Simulation summary

[ωB97M-V//ωB97X-D3(BJ)] gas-phase H-loss channel [SiH3(NH2)]⁺ → [SiH2(NH2)]⁺ + H (remark: not checked against measurements): dissociation energy at 0 K = 0.96 eV
[ωB97M-V//ωB97X-D3(BJ)] Cl⁺ elimination from TiCl(OH)2⁺ in vacuum to yield Ti(OH)2 (remark: not checked against measurements): dissociation energy at 0 K = 9.73 eV
[ωB97M-V//ωB97X-D3(BJ)] gas-phase dissociation Ti(OEt)⁺ → Ti⁺ + OEt (remark: not checked against measurements; unsure, as CCSD(T) disagrees; a structure keeps a stray imaginary mode): dissociation energy at 0 K = 4.39 eV
[ωB97M-V//ωB97X-D3(BJ)] the gas-phase dissociation MoO(OH)2⁺ → Mo(OH)2 + O⁺ (remark: not checked against measurements): dissociation energy at 0 K = 12.41 eV
[ωB97M-V//ωB97X-D3(BJ)] the gas-phase dissociation Se(iPr)⁻ → Se + iPr⁻ (remark: not checked against measurements): dissociation energy at 0 K = 4.64 eV
[ωB97M-V//ωB97X-D3(BJ)] gas-phase dissociation InH2(NMe3)⁺ → InH(NMe3)⁺ + H (remark: not checked against measurements): dissociation energy at 0 K = 3.00 eV
[ωB97M-V//ωB97X-D3(BJ)] gas-phase dissociation MoO2(acac)⁺ → MoO2 + acac⁺ (rearranged), acac: acetylacetonato (remark: not checked against measurements): dissociation energy at 0 K = 6.25 eV
[ωB97M-V//ωB97X-D3(BJ)] gas-phase dissociation ZnCp2⁻ (rearranged) → ZnCp + Cp⁻ (remark: not checked against measurements): dissociation energy at 0 K = 1.15 eV
[ωB97M-V//ωB97X-D3(BJ)] gas-phase dissociation SnH2(OMe2)⁻ (in loosely held pieces) → SnH(OMe2)⁻ (as loosely held pieces) + H (remark: not checked against measurements): dissociation energy at 0 K = 2.67 eV
[ωB97M-V//ωB97X-D3(BJ)] gas-phase dissociation WF6(NMe3)⁺ (in loosely held pieces) → WF6⁺ + NMe3 (remark: not checked against measurements): dissociation energy at 0 K = 6.30 eV
[ωB97M-V//ωB97X-D3(BJ)] Cl⁺ elimination from MoF5Cl⁺ in vacuum to yield MoF5 (remark: not checked against measurements): dissociation energy at 0 K = 3.34 eV
[ωB97M-V//ωB97X-D3(BJ)] gas-phase dissociation Mg(OH)(OtBu)⁺ → Mg(OtBu)⁺ (rearranged) + OH (remark: not checked against measurements): dissociation energy at 0 K = 2.87 eV
[ωB97M-V//ωB97X-D3(BJ)] the gas-phase dissociation BCl2(NMe3)⁻ (in loosely held pieces) → BCl2⁻ + NMe3 (remark: not checked against measurements): dissociation energy at 0 K = 0.22 eV
[ωB97M-V//ωB97X-D3(BJ)] N2 elimination from gaseous Mo(CO)5(N2)⁺ yielding Mo(CO)5⁺ (remark: not checked against measurements; far from the other functionals): dissociation energy at 0 K = 0.89 eV
[ωB97M-V//ωB97X-D3(BJ)] gas-phase dissociation RuCp(CO)⁺ → RuCp + CO⁺ (remark: not checked against measurements): dissociation energy at 0 K = 9.97 eV
[ωB97M-V//ωB97X-D3(BJ)] gas-phase dissociation Sn(allyl)2⁻ (rearranged) → Sn(allyl) + allyl⁻ (remark: not checked against measurements): dissociation energy at 0 K = 2.04 eV
[ωB97M-V//ωB97X-D3(BJ)] the gas-phase dissociation SiMe3(NCO)⁺ → SiMe3 + NCO⁺ (remark: not checked against measurements): dissociation energy at 0 K = 7.43 eV
[ωB97M-V//ωB97X-D3(BJ)] Cl⁺ elimination from PdCl2⁺ in vacuum to yield PdCl (remark: not checked against measurements): dissociation energy at 0 K = 4.45 eV
[ωB97M-V//ωB97X-D3(BJ)] gas-phase H-loss channel [SiHBr2]⁺ → [SiBr2]⁺ + H (remark: not checked against measurements): dissociation energy at 0 K = 3.61 eV
[ωB97M-V//ωB97X-D3(BJ)] the gas-phase dissociation SiOBr2⁺ → SiBr2 + O⁺ (remark: not checked against measurements): dissociation energy at 0 K = 8.82 eV
[ωB97M-V//ωB97X-D3(BJ)] gas-phase dissociation ZrMeF3⁺ → ZrMeF2 + F⁺ (remark: not checked against measurements): dissociation energy at 0 K = 14.52 eV
[ωB97M-V//ωB97X-D3(BJ)] bond cleavage in isolated SbI⁻ to give Sb + I⁻ (remark: not checked against measurements): dissociation energy at 0 K = 0.79 eV
[ωB97M-V//ωB97X-D3(BJ)] dissociation of gaseous AlO(OH)⁻ into AlO and OH⁻ (remark: not checked against measurements): dissociation energy at 0 K = 4.22 eV
[ωB97M-V//ωB97X-D3(BJ)] gas-phase dissociation V(OMe)⁺ → V + OCH3⁺ (rearranged) (remark: not checked against measurements; a ground state's spin is unsure): dissociation energy at 0 K = 4.47 eV